Simulation summary

Formula; Symmetry; Method; Result
BaAu2Zn; No. 166; DFT (r2SCAN); average volume per atom 25.4 A^3/atom
AgAu4Zn3; I4/mmm; DFT (r2SCAN); "unscreened intraband plasma energy 7.96 eV; minimum unscreened plasma energy over polarizations 6.86 eV; plasmonic quality factor −ε_1/ε_2 at 633 nm 1.8; solar absorptance α_s (opaque) 17 %; luminous transmittance of a 10 nm thick film 34 %; width of the photon-energy range with hyperbolic dispersion 0.00 eV"
Ba2ZnGa2; Immm; DFT (r2SCAN); mean interband ε″ (800–2500 nm) 18
K3Sc2UTe6; C2/m; r2SCAN+rVV10; conduction-band effective mass 0.74 m0
NiCrO3; P-1; r2SCAN+U; "11 component of the elastic stiffness tensor in Voigt notation 363 GPa; 12 component of the elastic stiffness tensor in Voigt notation 159 GPa; 13 component of the elastic stiffness tensor in Voigt notation 137 GPa; 22 component of the elastic stiffness tensor in Voigt notation 334 GPa; 23 component of the elastic stiffness tensor in Voigt notation 129 GPa; 33 component of the elastic stiffness tensor in Voigt notation 303 GPa"
Mn4Fe2Ga3; No. 164; DFT (r2SCAN); "zz component of the Fe electric-field-gradient tensor in its principal axis system 2.80 ×10²¹ V/m²; asymmetry parameter η of the Fe EFG tensor 0.00"
GeNb2O6; No. 9; DFT (r2SCAN); "O 2p PDOS per atom integrated over occupied states 4.8; mean energy of the filled oxygen 2p states measured from the valence band edge -3.61 eV"
C10H16O3; No. 4; r2SCAN+rVV10; E_f -0.33 eV per atom
C24H34N4O6; No. 2; r2SCAN+rVV10; "minimum H–N interatomic distance 1.02 Å; minimum H–O interatomic distance 1.04 Å; minimum C–H interatomic distance 1.08 Å; minimum C–O interatomic distance 1.22 Å; minimum C–N interatomic distance 1.34 Å"
Li2HgO2; No. 139; DFT (r2SCAN); "⟨q_Bader⟩(Li) 0.90 e; ⟨q_Bader⟩(Hg) 0.72 e; ⟨q_Bader⟩(O) -1.26 e"
Ba2SiS4; No. 14; hybrid DFT (HSE06); "computed E_g (direct) 4.14 eV; computed E_g^SOC 4.01 eV"
TiNi12Si3; No. 123; DFT (r2SCAN); "unscreened intraband plasma energy 1.88 eV; minimum unscreened plasma energy over polarizations 1.58 eV; lowest plasmon excitation energy 19.36 eV; plasmonic quality factor −ε_1/ε_2 at 633 nm 0.33; solar absorptance α_s (opaque) 36 %; luminous transmittance of a 10 nm thick film 17 %"
BaZnPb; No. 194; DFT (r2SCAN); "L* (CIELAB colour) 71; a* (CIELAB colour) 11; CIE b* -2; CIELAB chroma 11"
Y3RuI3; No. 11; r2SCAN+rVV10; "Y 4d partial density of states at the Fermi level per eV per Y atom 0.43; Ru 4d partial density of states at the Fermi level per eV per Ru atom 0.11; I 5p partial density of states at the Fermi level per eV per I atom 0.033"
C6H8CoO4; No. 13; r2SCAN+rVV10; "Co 3d PDOS per atom integrated over occupied states 7.2; mean energy of the filled cobalt 3d states measured from the valence band edge -1.76 eV; H 1s PDOS per atom integrated over occupied states 0.7; mean energy of the filled hydrogen 1s states measured from the valence band edge -5.32 eV; C 2p PDOS per atom integrated over occupied states 2.6; mean energy of the filled carbon 2p states measured from the valence band edge -5.57 eV"
Ru2CrGe; P4/mmm; DFT (r2SCAN); "Ru 4d partial density of states at the Fermi level per eV per Ru atom 0.25; Cr 3d partial density of states at the Fermi level per eV per Cr atom 0.52; Ge 4s partial density of states at the Fermi level per eV per Ge atom 0.016; Ge 4p partial density of states at the Fermi level per eV per Ge atom 0.018"